{"formula": "cubic gallium monoarsenide", "sg": "No. 216", "case": "nitrogen on the arsenic sublattice at the As-core Lomer dislocation, Burgers vector 1/2⟨110⟩, line along ⟨110⟩, glide plane (001), core structure: 5/7 ring, one defect per 16.0 Å of line", "xc": "r2SCAN", "remark": "the crystal between the cell's cores is strongly sheared", "shortest bond length of N at the dislocation core in the 0 charge state [Å]": 1.97, "net atomic charge of N at the dislocation core from Löwdin population analysis, charge state 0 [e]": -0.75, "distance from the dislocation core center to the most stable site, q = 0 [Å]": 4.3, "excess Voronoi volume of its most stable site in the clean dislocation core, for charge state 0 [%]": -10.4}
{"formula": "Si", "sg": "Fd-3m", "case": "N on Si's site at the Frank partial of interstitial type, Burgers vector 1/3⟨111⟩, line along ⟨110⟩, fault plane (111), core structure: 5/7 ring, with every atom fourfold, one defect per 15.4 Å of line", "xc": "r2SCAN", "d_min(N–X) in bulk, X = any neighboring atom, charge state 0 [Å]": 1.84, "Löwdin charge of N in the bulk, charge state 0 [e]": -0.86, "Hirshfeld-projected atomic moment of nitrogen in the bulk for defect charge 0 [Bohr magnetons]": 0.07, "ΔV_rel (bulk, q = 0) [Å3]": -18.7}
{"formula": "SiC", "sg": "P63mc", "case": "N on C's site at the Si core of the basal 90° Shockley partial, 4H polytype, Burgers vector 1/3⟨1-100⟩, line along ⟨11-20⟩, glide plane (0001), core structure: glide set, with the double-period reconstruction, one defect per 12.3 Å of line", "xc": "r2SCAN", "d_min(N–X) in bulk, X = any neighboring atom, charge state +1 [Å]": 1.91, "Löwdin charge of N in the bulk, charge state +1 [e]": -0.87}
{"formula": "cubic molybdenum", "sg": "No. 229", "case": "N_i at the pure screw dislocation, b = (1/2)⟨111⟩,, Burgers vector 1/2⟨111⟩, line along ⟨111⟩, one defect per 8.1 Å of line", "xc": "PBEsol", "bulk value of the shortest N bond length [Å]": 1.93, "Löwdin charge of N in the bulk [e]": -0.64}